compound & symmetry & case & method & remark & result & experiment \\
\hline
VMoMnGe & F$\bar{4}$3m, no. 216 & - & PBEsol & not the ground state & average DOS within approximately ±0.4 eV of the Fermi level 0.911 states/eV per atom; spin polarization near E$_F$ -10.88 % & - \\
VCuIn & P4/nmm, no. 129 & - & PBEsol & - & average DOS within approximately ±0.4 eV of the Fermi level 0.568 states/eV per atom & - \\
LaCoIn$_2$Bi & P4/mmm, no. 123 & - & LDA & - & computed band-gap energy 0.00 eV & - \\
Pd2In3 & P-3m1 & - & r2SCAN & - & computed band-gap energy 0.00 eV & - \\
La2Lu2SiGeO & I4mm & 1 + 1 superlattice & PBEsol & - & average DOS within approximately ±0.4 eV of the Fermi level 0.726 states/eV per atom & - \\
Ti$_4$ZnGaN$_2$ & P$\bar{3}$m1, no. 164 & 2 + 2 superlattice & r2SCAN & - & formation energy -1.25 eV per atom & - \\
tetragonal lanthanum dicarbide & - & - & r2SCAN & - & average DOS within approximately ±0.4 eV of the Fermi level 0.285 states/eV per atom & - \\
HfTiIr & Imma, no. 74 & - & PBEsol & - & V/N 16.8 Å^3/atom & - \\
AgAuAl$_2$S$_4$ & P3m1, no. 156 & 3 + 3 superlattice & r2SCAN & - & computed band-gap energy 1.44 eV & - \\
HfSSe & - & atomically thin sheet, two layers, turned 180°, Se over S & r2SCAN+D3(BJ) & doubtful & CBM depth below vacuum 4.96 eV & - \\
Sn$_2$Ge$_2$SPoTe$_2$ & Fmm2, no. 42 & 1 + 1 superlattice & PET-MAD-S 1.6 (machine-learned potential) & - & V/N 30.7 Å^3/atom & - \\
CrCoAl & I4mm, no. 107 & - & MACE-MPA-0 (machine-learned potential) & doubtful: it relaxed to a cell whose proportions differ from the given one's by over 8% & formation energy -0.18 eV per atom & - \\
ZrPdPtGe2 & I-4m2 & - & PBEsol & - & reflectivity at 589 nm 51.68 %; real refractive index (589 nm) 3.107; 589 nm extinction coefficient 2.975; real refractive index (193 nm) 1.915; 193 nm extinction coefficient 2.112 & - \\
scandium(III) selenide & - & atomically thin sheet, two layers, turned 180°, Se over a deeper Se & HSE06+D3 & - & ionization energy 6.97 eV & - \\
Ir2SnGe & P-3m1 & 4 + 4 superlattice & PBEsol & - & computed band-gap energy 0.00 eV & - \\
K6OSeS & P-3m1 & 2 + 2 superlattice & MACE-MPA-0 (machine-learned potential) & - & stiffness matrix element C44 13.47 GPa; Voigt-Reuss-Hill Poisson ratio ν$_{VRH}$ 0.249; isotropic aggregate V$_P$ 3.989 km s⁻¹; transverse elastic wave velocity in the polycrystal 2.307 km s⁻¹; Debye characteristic temperature from elastic data 249.5 K & - \\
Sc$_2$AuCd & P4/mmm, no. 123 & - & r2SCAN & - & average DOS within approximately ±0.4 eV of the Fermi level 0.766 states/eV per atom & - \\
BaHOBr & P63mc & - & MACE-MPA-0 (machine-learned potential) & - & V/N 24.6 Å^3/atom & - \\
BeGa$_2$Te$_4$ & I$\bar{4}$, no. 82 & - & PBEsol & - & hole effective mass (harmonic mean over directions) 0.218 m_e & - \\
TaNb$_2$WGa$_2$ & P4mm, no. 99 & 2 + 2 superlattice & r2SCAN & - & reflectivity at 589 nm 52.27 %; real refractive index (589 nm) 3.793; 589 nm extinction coefficient 2.968; real refractive index (193 nm) 1.975; 193 nm extinction coefficient 2.775 & - \\
Zr$_4$Ag & I4/mmm, no. 139 & - & HSEsol & - & V/N 21.4 Å^3/atom & - \\
Ta2VFe & P4/mmm & - & WC & - & average DOS within approximately ±0.4 eV of the Fermi level 0.810 states/eV per atom; spin polarization near E$_F$ 8.95 %; largest single-site spin moment (m$_{max}$) 0.530 Bohr magnetons; magneto-crystalline anisotropy energy per atom (positive values indicate an easy axis) -0.076 meV/atom; uniaxial magnetocrystalline anisotropy constant K$_u$ (positive for easy axis) -0.836 MJ/m³; orbital magnetic moment μ$_L$ of the most magnetic species 0.026 Bohr magnetons & - \\
TiMnV$_4$Mo$_2$ & Pmmm, no. 47 & 1 + 1 superlattice & PBEsol & - & average DOS within approximately ±0.4 eV of the Fermi level 1.075 states/eV per atom & - \\
Nb2Ta2AlGa & P-3m1 & 2 + 2 superlattice & r2SCAN & - & V/N 17.0 Å^3/atom & - \\
Na$_2$Cu$_2$BrClI$_2$ & P3m1, no. 156 & 1 + 1 superlattice & PET-OMat-S (machine-learned potential) & - & V/N 30.6 Å^3/atom & - \\
rock-salt silver bromide & Fm$\bar{3}$m, no. 225 & - & HSE06@PBE & - & computed band-gap energy 1.94 eV & band gap = 2.6 eV \\
CuInSeS & P-4 & 2 + 2 superlattice & LDA+U & - & hole effective mass (harmonic mean over directions) 0.132 m_e & - \\
CaLaCu$_2$Si$_2$Ge$_2$ & Amm2, no. 38 & 1 + 1 superlattice & HSE06 & - & V/N 19.0 Å^3/atom & - \\
VWBC & Pmm2 & 2 + 2 superlattice & r2SCAN & - & D$_{calc}$ 10.31 g/cm3; mean NN distance 2.025 Å; a-axis length 2.886 Å; lattice constant b 11.76 Å; lattice constant c 4.891 Å; average nearest-neighbor distance around C (CN = 6) 2.144 Å & - \\
Pd4NiCu3 & P4/mmm & - & PBEsol & - & stiffness matrix element C44 119.2 GPa; Voigt-Reuss-Hill Poisson ratio ν$_{VRH}$ 0.384; isotropic aggregate V$_P$ 4.833 km s⁻¹; transverse elastic wave velocity in the polycrystal 2.097 km s⁻¹; Debye characteristic temperature from elastic data 300.6 K & - \\
In$_2$Se$_2$TeS & C2/m, no. 12 & 2 + 2 superlattice & TASK & - & computed band-gap energy 0.39 eV & - \\
Ba$_2$Ca$_4$SeTe$_5$ & C2/m, no. 12 & - & HSE06 & - & formation energy -1.91 eV per atom & - \\